- Ni4PtCu in Cmmm: r2SCAN avg. Im ε_inter for λ from 800 to 2500 nm 51
- PaC2 in I4/mmm: r2SCAN avg. Im ε_inter for λ from 800 to 2500 nm 12
- Au1 Cu1 Ta2 in Pmm2: r2SCAN avg. Im ε_inter for λ from 800 to 2500 nm 28
- Ge4 Ir3 Ni1 in Pm: r2SCAN avg. Im ε_inter for λ from 800 to 2500 nm 18
- Ga1 Mg1 Pt4 Sc2 in R3̄m: r2SCAN avg. Im ε_inter for λ from 800 to 2500 nm 42
- Fe4 Ru1 Ta5 in P4/mmm: r2SCAN avg. Im ε_inter for λ from 800 to 2500 nm 33
- C2 Rh1 S1 Ti4 in P6̄m2: r2SCAN avg. Im ε_inter for λ from 800 to 2500 nm 37
- Ge2 In1 Yb2 in P4/mbm: r2SCAN avg. Im ε_inter for λ from 800 to 2500 nm 33
- Au1 In1 Pd6 in P6̄m2: r2SCAN avg. Im ε_inter for λ from 800 to 2500 nm 42
- Mo5 P4 in I4/m: r2SCAN avg. Im ε_inter for λ from 800 to 2500 nm 23
- Ir6 Ni1 Ru2 in C2/m: r2SCAN avg. Im ε_inter for λ from 800 to 2500 nm 124
- Ca3 Sn3 Zn2 in Cmcm: r2SCAN avg. Im ε_inter for λ from 800 to 2500 nm 20
- La2 Ni1 Sn1 in Pnma: r2SCAN avg. Im ε_inter for λ from 800 to 2500 nm 29
- Cr1 Ta3 in Immm: r2SCAN avg. Im ε_inter for λ from 800 to 2500 nm 35
- Al10 Lu1 Os2 in Cmcm: r2SCAN avg. Im ε_inter for λ from 800 to 2500 nm 30
- Co2 Hf1 Mg1 in P4/mmm: r2SCAN avg. Im ε_inter for λ from 800 to 2500 nm 17
- PdPt7Ge2Bi2 in I4/mmm: r2SCAN avg. Im ε_inter for λ from 800 to 2500 nm 52
- Au3 Zn4 in Immm: r2SCAN avg. Im ε_inter for λ from 800 to 2500 nm 41
- Au3 Ba2 Pt1 Sb4 in P4̄m2: r2SCAN+rVV10 avg. Im ε_inter for λ from 800 to 2500 nm 32
- Hf1 Ru4 Ti3 in Pmmm: r2SCAN avg. Im ε_inter for λ from 800 to 2500 nm 18
- Au1 Ba1 P1 Ru1 in P4/nmm: r2SCAN avg. Im ε_inter for λ from 800 to 2500 nm 23
- Au1 Mo1 V2 in P4/nmm: r2SCAN avg. Im ε_inter for λ from 800 to 2500 nm 60
- Pt5 Ta1 in Cmmm: r2SCAN avg. Im ε_inter for λ from 800 to 2500 nm 36
- Co2ZnGa in P4/mmm: r2SCAN avg. Im ε_inter for λ from 800 to 2500 nm 29
- Au1 Si2 Y1 in P2₁/m: r2SCAN avg. Im ε_inter for λ from 800 to 2500 nm 40
- Hf6 Pt1 Sn2 in P6̄2m: r2SCAN avg. Im ε_inter for λ from 800 to 2500 nm 25
- Ta4MoCr in P4/mmm: r2SCAN avg. Im ε_inter for λ from 800 to 2500 nm 34
- Au4 In1 Mg1 Zn2 in R3̄m: r2SCAN avg. Im ε_inter for λ from 800 to 2500 nm 35
- Al2 Ir3 Ti1 in P4/mmm: r2SCAN avg. Im ε_inter for λ from 800 to 2500 nm 14
- Ca2 Ga1 P2 Rh5 in P4/mbm: r2SCAN avg. Im ε_inter for λ from 800 to 2500 nm 28
- Ba2 In1 Rh2 in Immm: r2SCAN avg. Im ε_inter for λ from 800 to 2500 nm 24
- Se2 Ta5 in I4/mmm: r2SCAN+rVV10 avg. Im ε_inter for λ from 800 to 2500 nm 27